First-principles data

compound; system; theory; remark; result
clean (110) facet of W; "MoCl5 adsorbed on a full inhibitor layer of 2,2,6,6-tetramethyl-3,5-heptanedione (enol) (bound by Hthd → C11H19O2* + ½ H2; 1.3 per nm²), 1.48 nm² of surface per supercell"; transition-state theory on optB88-vdW//r2SCAN+rVV10; "not checked against measurements; with estimated vibrations"; "Arrhenius parameter Ea of molecular desorption at 400 °C 2.48 eV; log10 of the rate coefficient for molecular desorption in s⁻¹ at 250 °C -5.3; log10 of the rate coefficient for molecular desorption in s⁻¹ at 400 °C 0.1; log10 of the rate coefficient for molecular desorption in s⁻¹ at 550 °C 3.5"
bare Mo(110); "Mo(CO)6 adsorbed on a full inhibitor layer of CF3COOH (bound by CF3COOH → C2OF3* + O* + ½ H2; 3.9 per nm²), less one molecule per cell,, 1.54 nm² cell"; transition-state theory on optB88-vdW//r2SCAN+rVV10; "not checked against measurements; with estimated vibrations"; "Arrhenius parameter Ea of molecular desorption at 250 °C 0.77 eV; log10 of the rate coefficient for molecular desorption in s⁻¹ at 150 °C 7.2; log10 of the rate coefficient for molecular desorption in s⁻¹ at 250 °C 9.0; log10 of the rate coefficient for molecular desorption in s⁻¹ at 350 °C 10.2"
(3 NH2 + 1 NH3) per 4 top Al atoms on AlN(0001); bis(dimethylamino)dimethylsilane adsorbed, 1.00 nm² of surface per supercell; transition-state theory on optB88-vdW//r2SCAN+rVV10; "not checked against measurements; the polar slab has an unscreened field"; "Arrhenius parameter Ea of molecular desorption at 250 °C 0.65 eV; log10 of the rate coefficient for molecular desorption in s⁻¹ at 150 °C 9.9; log10 of the rate coefficient for molecular desorption in s⁻¹ at 250 °C 11.4; log10 of the rate coefficient for molecular desorption in s⁻¹ at 350 °C 12.4; log10 of the rate coefficient for molecular desorption in s⁻¹ at 450 °C 13.1"
a-SiO2 with an OH site density of 4.1 sites/nm²; "tetrakis(ethylmethylamido)hafnium adsorbed on a full inhibitor layer of butylphosphonic acid (bound by BuPO3H2 + OH* → PC4H10O3* + H2O; 3.4 per nm²), less one molecule per cell,, 1.45 nm² of surface per supercell"; transition-state theory on HSE06-D3(BJ)//r2SCAN+rVV10; "not checked against measurements; one patch of a glass that a learned potential made; the slab has a lower form; with estimated vibrations"; "Arrhenius parameter Ea of molecular desorption at 250 °C 1.48 eV; log10 of the rate coefficient for molecular desorption in s⁻¹ at 150 °C 7.1; log10 of the rate coefficient for molecular desorption in s⁻¹ at 250 °C 10.5; log10 of the rate coefficient for molecular desorption in s⁻¹ at 350 °C 12.8"
amorphous MoO3 with 4.1 OH per nm² (a model of molybdenum's native oxide); "HfCl4 adsorbed on a full inhibitor layer of butanethiol (bound by BuSH + OH* → C4H9S* + H2O; 4.1 per nm²), less one molecule per cell,, 1.46 nm² cell"; transition-state theory on optB88-vdW//r2SCAN+rVV10; "not checked against measurements; one patch of a glass that a learned potential made; with estimated vibrations"; "Arrhenius parameter Ea of molecular desorption at 250 °C 1.34 eV; log10 of the rate coefficient for molecular desorption in s⁻¹ at 150 °C 1.8; log10 of the rate coefficient for molecular desorption in s⁻¹ at 250 °C 4.9; log10 of the rate coefficient for molecular desorption in s⁻¹ at 350 °C 6.9"
clean (0001) facet of Ru; "tetrakis(ethylmethylamido)hafnium adsorbed on a full inhibitor layer of acetylacetone (enol) (bound by Hacac → C5H7O2* + ½ H2; 2.5 per nm²), less one molecule per cell,, 1.57 nm² of surface per supercell"; transition-state theory on r2SCAN+rVV10; "not checked against measurements; with estimated vibrations"; "Arrhenius parameter Ea of molecular desorption at 250 °C 1.28 eV; lg(A/s⁻¹) for desorption of the undissociated molecule, T = 250 °C 20.4; log10 of the rate coefficient for molecular desorption in s⁻¹ at 150 °C 5.2; log10 of the rate coefficient for molecular desorption in s⁻¹ at 250 °C 8.1; log10 of the rate coefficient for molecular desorption in s⁻¹ at 350 °C 10.1"
a-HfO2 with an OH site density of 6.7 sites/nm²; "HfCl4 adsorbed on a full inhibitor layer of trimethoxy(propyl)silane (bound by Si(nPr)(OMe)3 + H* → SiC5H13O2* + CH4O; 2.5 per nm²), less one molecule per cell,, 1.19 nm² of surface per supercell"; transition-state theory on optB88-vdW//r2SCAN+rVV10; "not checked against measurements; one patch of a glass that a learned potential made; with estimated vibrations"; "Arrhenius parameter Ea of molecular desorption at 250 °C 1.80 eV; log10 of the rate coefficient for molecular desorption in s⁻¹ at 150 °C -3.4; log10 of the rate coefficient for molecular desorption in s⁻¹ at 250 °C 0.7; log10 of the rate coefficient for molecular desorption in s⁻¹ at 350 °C 3.5"
amorphous Si3N4 film surface with NH2 and NH site densities of 4.3 and 4.3 nm⁻², respectively; diethyl sulfide adsorbed, 1.16 nm² of surface per supercell; transition-state theory on optB88-vdW//r2SCAN+rVV10; "not checked against measurements; one patch of a glass that a learned potential made; the slab has a lower form"; "Arrhenius parameter Ea of molecular desorption at 250 °C 0.65 eV; log10 of the rate coefficient for molecular desorption in s⁻¹ at 150 °C 8.4; log10 of the rate coefficient for molecular desorption in s⁻¹ at 250 °C 10.0; log10 of the rate coefficient for molecular desorption in s⁻¹ at 350 °C 11.0; log10 of the rate coefficient for molecular desorption in s⁻¹ at 450 °C 11.6"
clean (100) surface of TiN; 3-hexyne adsorbed, 1.16 nm² of surface per supercell; transition-state theory on optB88-vdW//r2SCAN+rVV10; not checked against measurements; "Arrhenius parameter Ea of molecular desorption at 250 °C 0.91 eV; log10 of the rate coefficient for molecular desorption in s⁻¹ at 150 °C 7.0; log10 of the rate coefficient for molecular desorption in s⁻¹ at 250 °C 9.1; log10 of the rate coefficient for molecular desorption in s⁻¹ at 350 °C 10.5; log10 of the rate coefficient for molecular desorption in s⁻¹ at 450 °C 11.5"
clean (111) facet of Cu; "bis(cyclopentadienyl)ruthenium adsorbed on a full inhibitor layer of aniline (bound by aniline → C6H6N* + ½ H2; 5.4 per nm²), less one molecule per cell,, 1.48 nm² of surface per supercell"; transition-state theory on rev-vdW-DF2//r2SCAN+rVV10; "not checked against measurements; with estimated vibrations"; "Arrhenius parameter Ea of molecular desorption at 250 °C 0.42 eV; log10 of the rate coefficient for molecular desorption in s⁻¹ at 150 °C 11.2; log10 of the rate coefficient for molecular desorption in s⁻¹ at 250 °C 12.2; log10 of the rate coefficient for molecular desorption in s⁻¹ at 350 °C 12.9"
a-TiO2 with an OH site density of 4.1 sites/nm²; "MoCl5 adsorbed on a full inhibitor layer of acetylacetone (enol) (bound by Hacac + OH* → C5H7O2* + H2O; 2.0 per nm²), less one molecule per cell,, 1.46 nm² of surface per supercell"; transition-state theory on r2SCAN+rVV10; "not checked against measurements; one patch of a glass that a learned potential made; with estimated vibrations"; "Arrhenius parameter Ea of molecular desorption at 400 °C 1.14 eV; lg(A/s⁻¹) for desorption of the undissociated molecule, T = 400 °C 17.2; log10 of the rate coefficient for molecular desorption in s⁻¹ at 250 °C 6.2; log10 of the rate coefficient for molecular desorption in s⁻¹ at 400 °C 8.6; log10 of the rate coefficient for molecular desorption in s⁻¹ at 550 °C 10.2"
a-Al2O3 with an OH site density of 7.2 sites/nm²; "tetrakis(dimethylamido)hafnium adsorbed on a full inhibitor layer of ethanol (bound by EtOH + OH* → C2H5O* + H2O; 5.4 per nm²), 1.11 nm² of surface per supercell"; transition-state theory on ωB97M-V//r2SCAN+rVV10; "not checked against measurements; one patch of a glass that a learned potential made; the slab has a lower form; with estimated vibrations"; "Arrhenius parameter Ea of molecular desorption at 250 °C 0.82 eV; log10 of the rate coefficient for molecular desorption in s⁻¹ at 150 °C 9.3; log10 of the rate coefficient for molecular desorption in s⁻¹ at 250 °C 11.2; log10 of the rate coefficient for molecular desorption in s⁻¹ at 350 °C 12.5"
bare tetragonal W2N(001), of the β-Mo2N type; MoO2Cl2 adsorbed, 1.46 nm² cell; transition-state theory on optB88-vdW//r2SCAN+rVV10; "not checked against measurements; its electronic state is in doubt; the slab has a lower form"; "Arrhenius parameter Ea of molecular desorption at 250 °C 5.94 eV; log10 of the rate coefficient for molecular desorption in s⁻¹ at 150 °C -51.3; log10 of the rate coefficient for molecular desorption in s⁻¹ at 250 °C -37.7; log10 of the rate coefficient for molecular desorption in s⁻¹ at 350 °C -28.5; log10 of the rate coefficient for molecular desorption in s⁻¹ at 450 °C -21.9"
Cu2O(100) with 5.6 bridging OH per nm² (a model of copper's native oxide); bis(tert-butylimido)bis(dimethylamido)molybdenum adsorbed, 1.43 nm² cell; transition-state theory on optB88-vdW//r2SCAN+rVV10; not checked against measurements; "Arrhenius parameter Ea of molecular desorption at 250 °C 1.30 eV; log10 of the rate coefficient for molecular desorption in s⁻¹ at 150 °C 5.4; log10 of the rate coefficient for molecular desorption in s⁻¹ at 250 °C 8.4; log10 of the rate coefficient for molecular desorption in s⁻¹ at 350 °C 10.4; log10 of the rate coefficient for molecular desorption in s⁻¹ at 450 °C 11.8"
clean (111) facet of Pt; "MoO2Cl2 adsorbed on a full inhibitor layer of (dimethylamino)trimethylsilane (bound by SiMe3(NMe2) → SiC5H14N* + ½ H2; 1.8 per nm²), 1.67 nm² of surface per supercell"; transition-state theory on r2SCAN+rVV10; "not checked against measurements; with estimated vibrations"; "Arrhenius parameter Ea of molecular desorption at 400 °C 0.50 eV; lg(A/s⁻¹) for desorption of the undissociated molecule, T = 400 °C 16.4; log10 of the rate coefficient for molecular desorption in s⁻¹ at 250 °C 11.6; log10 of the rate coefficient for molecular desorption in s⁻¹ at 400 °C 12.7"
a-Ta2O5 with an OH site density of 4.7 sites/nm²; tetrakis(tert-butoxo)hafnium adsorbed, 1.27 nm² of surface per supercell; transition-state theory on ωB97M-V//r2SCAN+rVV10; "not checked against measurements; crowded by its periodic images; one patch of a glass that a learned potential made; the slab has a lower form"; "Arrhenius parameter Ea of molecular desorption at 250 °C 2.46 eV; log10 of the rate coefficient for molecular desorption in s⁻¹ at 150 °C -7.4; log10 of the rate coefficient for molecular desorption in s⁻¹ at 250 °C -1.7; log10 of the rate coefficient for molecular desorption in s⁻¹ at 350 °C 2.1; log10 of the rate coefficient for molecular desorption in s⁻¹ at 450 °C 4.8"
a-Si2N2O with NH2, OH and NH surface densities of 1.7, 3.4 and 3.4 nm⁻²; SiCl4 adsorbed, 1.18 nm² of surface per supercell; transition-state theory on rev-vdW-DF2//r2SCAN+rVV10; "not checked against measurements; one patch of a glass that a learned potential made; the slab has a lower form"; "Arrhenius parameter Ea of molecular desorption at 250 °C 0.27 eV; log10 of the rate coefficient for molecular desorption in s⁻¹ at 150 °C 12.4; log10 of the rate coefficient for molecular desorption in s⁻¹ at 250 °C 13.0"
bare TiSi2 (C54) (001); "HfCl4 adsorbed on a full inhibitor layer of 3-hexyne (bound by hexyne → C6H9* + H*; 2.6 per nm²), less one molecule per cell,, 1.57 nm² of surface per supercell"; transition-state theory on rev-vdW-DF2//r2SCAN+rVV10; "not checked against measurements; the slab has a lower form; with estimated vibrations"; "Arrhenius parameter Ea of molecular desorption at 250 °C 3.00 eV; log10 of the rate coefficient for molecular desorption in s⁻¹ at 150 °C -18.1; log10 of the rate coefficient for molecular desorption in s⁻¹ at 250 °C -11.2; log10 of the rate coefficient for molecular desorption in s⁻¹ at 350 °C -6.6"
hydroxylated m-ZrO2(-111) surface (4.5 bridging OH/nm²); "MoO2Cl2 adsorbed on a full inhibitor layer of acetic acid (bound by AcOH + OH* → C2H3O2* + H2O; 4.5 per nm²), 1.33 nm² of surface per supercell"; transition-state theory on ωB97M-V//r2SCAN+rVV10; "not checked against measurements; with estimated vibrations"; "Arrhenius parameter Ea of molecular desorption at 400 °C 1.97 eV; log10 of the rate coefficient for molecular desorption in s⁻¹ at 250 °C -0.3; log10 of the rate coefficient for molecular desorption in s⁻¹ at 400 °C 3.9; log10 of the rate coefficient for molecular desorption in s⁻¹ at 550 °C 6.6"